| Compound | System | Method | Remark | ΔE_B(Al 2p3/2) relative to the substrate line [eV] |
|---|---|---|---|---|
| bare amorphous Al2O3 substrate | surface Al atom (bonded to 4 O; 2.4 Å below the adsorbate-free surface's top heavy atom) beside reacted HfCl4 (split into Cl3Hf (on Al and O) and Cl (on Al)), adsorption density 0.90 nm⁻² | PBEsol ΔSCF on r²SCAN+rVV10 geometries | its lab check passed, but had no case like this; one small patch, and a learned potential made the glass; other products may be lower | 0.41 |